formula; symmetry; method; result
FeGa2Se4; I-4; r2SCAN; elastic constant (C16) 6.5 GPa
LaIrPt; Imma, orthorhombic; r2SCAN; "elastic constant (C44) 29.4 GPa; elastic constant (C55) 41.2 GPa; elastic constant (C66) 30.1 GPa"
pyrochlore Y₂Pt₂O₇; -; r2SCAN; "elastic constant (C11) 336 GPa; elastic constant (C12) 150 GPa; elastic constant (C44) 111 GPa"
Ba₄SrMn₂O₉; P321, trigonal; r²SCAN+U; "elastic constant (C11) 152 GPa; elastic constant (C12) 64.7 GPa; elastic constant (C13) 47.3 GPa; elastic constant (C33) 227 GPa; elastic constant (C44) 39.4 GPa; elastic constant (C14) 0.1 GPa"
KGaH₂; Cmcm, orthorhombic; r2SCAN; "elastic constant (C44) 10.9 GPa; elastic constant (C55) 23.4 GPa; elastic constant (C66) 4.4 GPa"
ordered Sr₀.₅Ca₀.₅Si; Amm2, orthorhombic; r2SCAN; "elastic constant (C44) 33.3 GPa; elastic constant (C55) 32.5 GPa; elastic constant (C66) 51.4 GPa"
Ca₂ZrTiN₄; P2/m, monoclinic; r2SCAN; "elastic constant (C44) 125 GPa; elastic constant (C55) 126 GPa; elastic constant (C66) 141 GPa; elastic constant (C15) -6.2 GPa; elastic constant (C25) 5.3 GPa; elastic constant (C35) -0.6 GPa"
hohmannite (Fe₂O(SO₄)₂·8H₂O); -; r²SCAN+U+rVV10; "elastic constant (C45) 3.3 GPa; elastic constant (C46) 5.9 GPa; elastic constant (C56) -1.4 GPa"